Calculated properties

At the PBEsol level, Si: the Si(001) surface with 1 Cl, 1 P and 4 H added, structure b8e4c5 shows an energy referenced to the starting point of -4.58 eV.
According to r²SCAN, tetragonal Al2Sr (P4/nmm, No. 129) has a density of 2.98 g/cm³, a cohesive energy of 3.28 eV per atom and a DOS at E_F of 0.191 per eV per atom. In experiments on Al2Sr (orthorhombic, Imma), the density is 3.12 g/cm³.
According to HSE (33% exact exchange) defect energies in mass action, GaP:Be (41% GaAs, [Be] = 10^19.12 cm⁻³, growth temperature 920 °C, anion share 0.55) has a log10 of the hole concentration in cm⁻³ of 19.12.
According to r²SCAN, monoclinic Sr2LiNaH6 (P2_1/c, No. 14) has a formation energy from the elements of -0.51 eV per atom.
At the r2SCAN level, Si_(1−x)Ge_x (x = 5%) doped with 10^16.1 cm⁻³ Al and grown at 580 °C (remark: an upper limit) shows a log₁₀ of the concentration of compensating charges in cm⁻³ of 12.
According to r2SCAN+U, monoclinic CoBiSr2O6 (P2_1/c, No. 14) has a magnetization M of 0.00 μB/atom.
According to r²SCAN, tetragonal RhThSi3 (I4mm, No. 107) has a density of 7.93 g/cm³, an E_hull (compound itself excluded from the hull) of -11 meV atom⁻¹, a cohesive energy of 5.90 eV per atom and a DOS at E_F of 0.31 per eV per atom.
At the r2SCAN+rVV10 level, the (100) surface of BaWS4 (I-4) shows a semilocal ionization energy of 6.39 eV and an electron affinity E_ea calculated with a semilocal XC functional of 4.48 eV.
At the PET-MAD, on structures that it relaxed and DFT didn't level, a (112) slab of orthorhombic Ru2LaSiN (Cmcm, No. 63) (remark: on (112), nearest to Ru and Si) shows a N2 dissociation barrier starting from the gas-phase molecule, with energies and relaxed structures from a machine-learned interatomic potential of 0.73 eV, a ΔE‡(N2* dissociation, MLIP//MLIP) of 1.71 eV, a MLIP transition-state energy for N2 dissociation on MLIP-relaxed structures of 0.73 eV and a N2 dissociation final-state energy E_FS (adjacent fragments, ML potential energies and geometries) of -1.07 eV.
At the r2SCAN+rVV10 level, the (111) surface of Pt5AgP (P4/mmm) shows an E_surf of 1.78 J/m2.
According to r2SCAN+rVV10, CuAcO2 (R-3m) has a formation energy from the elements of -2.46 eV per atom.
According to r²SCAN, orthorhombic PbPt2Y2Gd3 (Fmm2, No. 42) has a maximum local magnetic moment of 7.24 μ_B, a magnetisation μ_0M of 1.31 T, an abs(P(E_F)) of 12 % and an energetic preference for ferromagnetism over the lowest-lying alternative ordering of 10 meV per magnetic atom.